{"compound": "Au/Pd(100) grown at +2% strain, 350 K and 0.1 ML s⁻¹", "method": "PBE barriers and bonds in kinetic Monte Carlo", "log₁₀(N_isl/cm⁻²)": 12.68, "fraction of the seed layer still exposed at 1 ML [%]": 2.62}